Calculated properties

Compound	Symmetry	Theory	Remark	Result
film of MgB₉N(0001) on rhombohedral LaAlO₃(0001)	-	r2SCAN+rVV10	-	ideal work of separation 1.54 J/m²; shortest interfacial contact distance 1.40 angstrom; dipole potential step across the interface 0.609 eV
film of LiBr(110) on Sr₂PdO₃(001)	-	r2SCAN+rVV10	-	ideal work of separation 0.672 J/m²; shortest interfacial contact distance 1.86 angstrom; dipole potential step across the interface 3.04 eV
In₂AsP(110) covered by CoSi	-	r2SCAN meta-GGA	-	interfacial energy γ 1.67 J/m²
Fm-3m Al(110) on R-3m SrNiF6(11-20)	-	r2SCAN+rVV10	this method failed a lab check: work of separation	ideal work of separation 4.24 J/m²
interface between Re(0001) and Ga₂O₃(010) (β-gallia type)	-	r2SCAN+rVV10 with HSE06 band edges	-	φ_Bn 1.12 eV
Fm-3m CaF2(110) on Pnma SrTa2O6(001), fit 2	-	r2SCAN+rVV10	-	ideal work of separation 0.915 J/m²; shortest interfacial contact distance 2.19 angstrom; dipole potential step across the interface -0.829 eV
tetragonal FeMn₂B₂	I-4m2, #119	r2SCAN meta-GGA	-	mass density 6.88 g cm⁻³; energy relative to competing phases 35 meV atom⁻¹; E_coh 5.04 eV per atom; density of states at the Fermi level 0.36 per eV per atom
Si(110)/YScO₃(110) junction, fit 4	-	r2SCAN+rVV10 with HSE06 band edges	-	valence-band offset (Si minus YScO₃) 2.80 eV; conduction-band offset (Si minus YScO₃) -2.38 eV